Simulation summary

At the r2SCAN+SOC level, Cu2SnS2Se(110) (space group Cmc2_1) (d_slab = 17.3 Å) shows an E_vac − E_CBM of 4.90 eV.

At the r2SCAN+D3(BJ) level, BiAs3S6 (space group P21/m) shows a directional harmonic mean hole mass ⟨1/mh*⟩⁻¹ of 0.800 m0.

According to PBEsol, Fe-site Sn in Co2FeSi (space group Fm-3m) (Sn doping level: 12.5%) has an a of 5.596 Å, a mean dopant-site bond length (CN = 8) of 2.495 Å and a relative change in volume per atom of 2.533 %.

At the rVV10 level, Tl-site Pb in Tl2ZrBr6 (space group R-3) (1 out of 8) shows a substitution energy E_sub of 1.18 eV.

At the HSE12 level, a (110) film of Ca2PdAu (about 10 Å thick, with Sc for the outermost Ca) shows a theoretical energy gap of 0.00 eV.

At the PBEsol level, CsHgInCl6 (space group P312) shows a V/N of 33.6 Å3/atom.

According to HSE06, SrCoTeO5(110) (space group C2/c) (d_slab = 10.4 Å) has a ⟨dNN⟩ of 1.974 Å, an extent of the slab's atomic coordinates along the surface normal of 8.683 Å and a shortest nearest-neighbor distance of 1.831 Å.

At the HSE06 level, Ca3MgLa2Pt4 (space group C222) shows a theoretical energy gap of 0.00 eV.

At the r2SCAN+D3(BJ)-ATM level, a neutral He interstitial defect in Pd4CuGaAs (space group P4/mmm) (28-atom cell, chemical potentials of the pure elements) shows an E_f of 1.38 eV.

According to LDA, HfCoSi(001) (space group Pnma) (d_slab = 14.0 Å) has an electronic DOS in a window of about ±0.2 eV centered on the Fermi energy of 0.839 states/eV per atom.

At the r2SCAN+rVV10 level, Hf-site Fe in tetragonal HfO2 (1 out of 16) shows a substitution energy E_sub of 8.17 eV.

According to PBEsol, Na-site Li (site 2 of 3) in Na2PdO3 (space group C2/m) (1 out of 12) has a theoretical largest energy gap near the Fermi level of 1.149 eV and a theoretical HOMO-LUMO energy gap ΔEHL of 1.149 eV.

According to r2SCAN+D3(BJ), an atomically thin sheet of ScTeSe4 (space group C2/m) (thickness of 3 layers) (remark: doubtful: the cells may differ in a second way, such as a distortion that only some of them made, so their differences needn't come from the stated change) has an electronic DOS in a window of about ±0.2 eV centered on the Fermi energy of 0.284 states/eV per atom.

At the r2SCAN level, Ge substituting for Sb (site 2 of 3) in In2Al2PSb3 (space group P1) (1 in 12) shows a substitution energy E_sub of 0.91 eV.

According to r2SCAN, a neutral vacant Hf site (site 3 of 3) in ScHf5N5 (space group P-1) (supercell size: 33 atoms) has an electronic DOS in a window of about ±0.4 eV centered on the Fermi energy of 0.299 states/eV per atom.

At the r2SCAN level, MgZr(100) (space group P4/nmm) (d_slab = 9.2 Å) shows an E_surf of 1.48 J/m².